DFT results

K2RbBiF6 [R3], (11-20) plane strained biaxially by +1% by r2SCAN → static dielectric constant 5.9